Simulation summary

monoclinic HfO2(-111) hydroxylated to 2.3 bridged and 2.3 terminal OH groups/nm², C atom (in C9H23HfN3; bonded to 3 H and N; one of 3 alike) of the adsorbed product of the step O-Hf(NEtMe)3* + O → O-Hf(NEtMe)2(NMeCHMe)* + OH (earlier: Hf(NEtMe)4 binds at O-H and loses NEtMe as HNEtMe), at a coverage of 0.76/nm² by HSE06 ΔSCF on r²SCAN+rVV10 geometries (remark: not checked against measurements; the product may have lower forms) => core-level C 1s binding-energy shift relative to C bonded to 3 H and N in gaseous Hf(NEtMe)4, a mean over 4 such atoms -0.55 eV
α-cristobalite SiO2(101) surface with 4.9 single silanol groups per nm², C atom (bonded to 2 H, C and Al; C-C 1.54 Å, C-Al 1.95 Å) of intact adsorbed AlEt2Cl, at a coverage of 0.61/nm² by r²SCAN ΔSCF on r²SCAN+rVV10 geometries (remark: not checked against measurements) => core-level C 1s binding-energy shift (relative to C bonded to 2 H, C and Al in gaseous AlEt2Cl) -1.13 eV, initial-state part of the C 1s shift (relative to C bonded to 2 H, C and Al in gaseous AlEt2Cl) -0.62 eV, final-state (screening) part of the C 1s shift (relative to C bonded to 2 H, C and Al in gaseous AlEt2Cl) -0.51 eV